Simulation summary

Within r2SCAN+U, Li11Co6O18 (Fdd2) is found to have a computed electronic band gap of 0.00 eV.
Within r2SCAN+U, KLaCoO3 (P4/mmm) is found to have a crystal density of 5.37 g/cm^3, a decomposition energy ΔEd (compound minus competing phases) of 117 meV per atom and a N(EF) of 0.02 per eV per atom.
ordered ZrI1.25Br0.75 (#6) was studied in HSEsol, where its computed lowest direct bandgap equals 0.92 eV, its crystal density equals 5.70 g/cm^3 and its decomposition energy ΔEd (compound minus competing phases) equals 18 meV per atom.
trigonal YOF was studied in r²SCAN, where its K equals 146 GPa, its rigidity modulus equals 70 GPa and its modulus of elasticity equals 180 GPa.
ordered PBr0.5Cl3.5 (#8) was studied in r2SCAN+D4, where its cell volume per atom equals 29.7 A^3/atom.
As measured, Be3N2 (Mn2O3 type, Ia-3) has a density of 2.7 g/cm³ (X-ray). Be3N2 (#166) was studied in r²SCAN, where its crystal density equals 2.32 g/cm^3 and its atomization energy per atom equals 5.24 eV per atom.
CsTiCl4 (#123) was studied in r2SCAN+U+rVV10, where its heat of formation equals -1.99 eV per atom.
CrVO3 (P21/c) was studied in r2SCAN+U, where its total magnetic moment per atom equals 0.00 μ_B/atom.
Within PBE linear response, SrMnSi (#129) (transition: Néel) is found to have a linear-response Curie–Weiss temperature ΘCW of -1170 K, a spin-wave bandwidth (linear response) of 97 meV and a spin-wave speed c from linear-response exchange parameters of 21.4 km/s.
RbK3O2 (P-4m2) was studied in r²SCAN (remark: without LO-TO splitting), where its highest phonon wavenumber at q = 0 (without LO–TO splitting) equals 305 cm⁻¹.
LaYGe3 (#20) (compare: mixture) was studied in DFT-LDA, where its LDA equilibrium volume equals 22.87 A^3/atom and its energy of formation ΔEf (DFT-LDA) equals -0.801 eV per atom.
tetragonal NaNbO3 (#127) was studied in r²SCAN, where its total magnetic moment per atom equals 0.00 μ_B/atom.
HfP2S6 (#43) was studied in HSE, where its computed lowest direct bandgap equals 3.36 eV.
BaBe(OH)4 (P4bm) was studied in r2SCAN+rVV10, where its crystal density equals 3.70 g/cm^3, its decomposition energy ΔEd (compound minus competing phases) equals 29 meV per atom and its atomization energy per atom equals 4.59 eV per atom.
Within HSE, RbNa(NO3)2 (#160) is found to have a computed lowest direct bandgap of 4.80 eV.
MnSnO4 (#30) was studied in r2SCAN+rVV10, where its computed electronic band gap equals 1.49 eV.